First-principles data

| Formula | Symmetry | Theory | Remark | D$_{calc}$ [g/cm^3] | Average nearest-neighbor distance [angstrom] | Cell parameter a [angstrom] | c-axis lattice parameter [angstrom] | Cr-site bond length averaged over the 6 nearest neighbours [angstrom] | measured |
|---|---|---|---|---|---|---|---|---|---|
| O3-NaCrO2 | R-3m | GGA-PBEsol | not the ground state | 4.375 | 2.093 | 2.986 | 15.78 | 2.007 | a = 2.96, c = 15.9 Å (CsCl2I type) |